Computed values

[rev-vdW-DF2] SiI3N(C(CH3)(NCH(CH3)2))(CH(CH3)2) adsorbed on Ni/Si-terminated NiSi(010) (axes b < a < c) (remark: the surface itself rearranges; a lower, chelated state may have been missed): shortest bond from adsorbate I to surface Ni = 2.62 Å, shortest bond from adsorbate I to surface Si = 2.78 Å, longest C-C bond length within the adsorbate = 1.53 Å, longest C-N bond length within the adsorbate = 1.51 Å, N-Si bond length within the adsorbate = 1.71 Å, longest Si-I bond length within the adsorbate = 2.64 Å